1. CoVO4 [C2/m, #12], (001) surface, slab thickness = 5.9 Å: DFT-r2SCAN total magnetic moment per atom 0.5 Bohr magnetons per atom
2. Al2TaNbO8 [C2, #5], neutral point defect Ta_Al (site 2 of 2), 24-atom supercell, elemental reference states: DFT-PBEsol (remark: doubtful) formation energy E_f 3.0 eV
3. RuIr4 [I4/m], (100) surface, 15.1 Å film: MGGAC work function Φ 5.1 eV
4. Fe6GaGe [Fm-3m, #225]: LDA (VWN) total magnetic moment per atom 1.7 Bohr magnetons per atom
5. 4H-niobium diselenide [P-6m2, #187], point defect Si_Se (site 4 of 4), 12.5% Si substitution: rVV10 average DOS within approximately ±0.4 eV of the Fermi level 0.672 states/eV per atom
6. CdZnSeTe [R3m, #160], neutral point defect Zn_Te, 28-atom supercell, elemental reference states: PET-OMAD-S (machine-learned potential) formation energy E_f 1.9 eV
7. LaMn2BSi2 [P4/mmm, #123], point defect C_B, 1/4 substitution: DFT-HSE06 (remark: doubtful: the cells may be in different spin or electronic states, so their differences needn't come from the stated change) spin polarization near E_F -5.95 %, total spin moment m_s of the cell 21.8 μ_B, maximum site-projected spin moment 2.931 μ_B
8. VMoMnFeAl [R3m, #160], (11-20) surface, slab thickness = 6.1 Å: DFT-r2SCAN surface energy σ 2.9 J m⁻²
9. CaAg2TeSe4 [Imma, #74], (110) surface, slab thickness = 14.1 Å: DFT-r2SCAN surface energy σ 0.2 J m⁻²
10. CuSe2Cl [P21/c, #14], ultrathin sheet, 3-layer-thick film: HISS+SOC effective mass of electrons 1.15 m_e
11. Pd9Au2Zn [P4/mmm, #123], point defect Li_Pd (site 1 of 4), 1/18 substitution: DFT-PBEsol average DOS within approximately ±0.4 eV of the Fermi level 0.953 states/eV per atom
12. CsAcSSe [R3m, #160], (11-20) surface, slab thickness = 6.7 Å: DFT-r2SCAN surface energy σ 0.6 J m⁻²